DD-RSH-CAM predicts that Br on N's site in ScAl7N8 (space group Cm) (an ordered alloy, on the 2a site with 4 Al neighbours at a mean 1.94 Å) (remark: a charge may not be stable; a further charge may be stable) has a lowest charge state that is stable of -1 e.
r²SCAN with HSE06 band edges gives Ir on Zn's site in Zn4SeS3 (space group P-43m) (an ordered alloy) (remark: a charge may not be stable) a lowest charge state that is stable of -2 e.
r²SCAN+rVV10 with HSE06 band edges predicts that interstitial Zn in Al4Sb3As (space group P-43m) (an ordered alloy) (remark: a further charge may be stable; a lower state may be missing) has a lowest charge state that is stable of 0.00 e.
hybrid DFT (HSE06) predicts that the Rh_Hf defect in 1T-hafnium(IV) sulfide (remark: a lower state may be missing; a further charge may be stable) has a lowest charge state that is stable of -1 e.
r²SCAN with HSE06 band edges gives the As_In defect in indium aluminum phosphide InAlP2 (space group P-4m2, tetragonal) (remark: a charge may not be stable) a lowest charge state that is stable of -2 e.
DD-RSH-CAM predicts that interstitial Ag in ferroelectric LiNbO3 (space group R3c) (remark: a further charge may be stable; a lower state may be missing; the guest may have taken a host atom's site; this method missed its lab check) has a lowest charge state that is stable of -1 e.
hybrid DFT (HSE06) predicts that the W_Zr defect in HfZrO4 (hafnium zirconate) (space group Cmmm, orthorhombic) (remark: a charge may not be stable; the carriers may be the host's own; a further charge may be stable) has a lowest charge state that is stable of -3 e.
hybrid DFT (HSE06) gives Cd on Ge's site in α-quartz GeO2 (space group P3121) a lowest charge state that is stable of -2 e.
DD-RSH-CAM predicts that Ca on Y's site in rhombohedral YOF (space group R-3m) (remark: a further charge may be stable; this method missed its lab check) has a lowest charge state that is stable of -1 e.
r²SCAN with HSE06 band edges gives the Nb_Si defect in HfSiO4 (hafnium(IV) silicate) (space group I41/amd, tetragonal) (remark: a further charge may be stable; the carriers may be the host's own; a charge may not be stable; this method missed its lab check) a lowest charge state that is stable of -5 e.
r²SCAN with HSE06 band edges gives the Rh_Ti defect in Pb2ZrTiO6 (lead zirconate titanate 50/50) (space group R3m, rhombohedral) (remark: the carriers may be the host's own; a charge may not be stable; a further charge may be stable) a lowest charge state that is stable of -3 e.
r²SCAN+rVV10 with HSE06 band edges predicts that the Cl_Sb defect in gallium aluminum antimonide GaAlSb2 (space group P-4m2, tetragonal) (alloy with ordered site occupancies) (remark: a charge may not be stable; a further charge may be stable) has a lowest charge state that is stable of -1 e.